DFT results

We ran GGA-PBE on MnCoSn2O6 in #146 ((0001) in-plane biaxial strain of -1.5%) (remark: not the ground state) and found that its net magnetic moment μ is 0.8 μB/atom.
When ordered Hf0.5Ti0.5S2 in #115 is calculated with GGA-PBE, the ΔHf is -1.1 eV/atom.
We ran SCAN on TaHf2NbSi4 in Pmmm (remark: doubtful: it includes the strain energy of another functional's geometry) and found that its ΔHf is -0.4 eV/atom.
We ran GGA-PBEsol on Cs2CdSeSO6 in R-3m (R-3m order with 100% unlike pairs) and found that its relative energy E_rel (reference: R3m ordering) is 2.140 meV/atom.
When MoSiAs in #129 is calculated with GGA-PBE, the calculated density is 7.072 g/cm3, the ⟨dNN⟩ is 2.572 Å, the length of lattice vector a is 3.473 Å, the lattice constant c is 7.748 Å and the average Mo-site bond length (9 nearest neighbors) is 2.656 Å.
When ordered Sc0.4In0.4Ga0.2N in #8 (+1.5% shear deformation between [100] and [010]) is calculated with r²SCAN, the me* is 0.22 m0.
When M'-lutetium tantalate (uniaxial strain ε = -1% along [010]) is calculated with GGA-PBEsol, the calculated E_gap is 4.0 eV.
When cobalt chloride in #164 is calculated with LDA (VWN), the net magnetic moment μ is 1.0 μB/atom.
We ran DFT-LDA on ordered Ga0.25Al0.75As0.25Sb0.75 in #8 and found that its average volume per atom is 27 Å3/atom.
When ordered TiSi0.5Ge0.5 in #47 (uniaxial strain ∥ [001]: -3%, transverse dimensions constant) is calculated with GGA-PBEsol, the calculated E_gap is 0.0 eV.
We ran GGA-PBE on CuIn4GaS8 in F-43m and found that its calculated E_gap is 0.0 eV.
We ran GGA-PBE on a nanosheet of molybdenum disulfide (strained +1.2% along both in-plane axes) and found that its EA is 4.4 eV.